LDA gives hafnium monosulfide (HfS) [I4_1md] an energy difference ΔE with respect to the P-6m2 phase of 19.19 meV per atom.
MS-PBEl gives HfTe [I4_1md] an energy difference ΔE with respect to the P-6m2 phase of 24.27 meV per atom.
RPA@r2SCAN gives ZrSe [P6_3/mmc] (remark: doubtful: it includes the strain energy of another functional's geometry) an energy difference ΔE with respect to the P-6m2 phase of 88.33 meV per atom.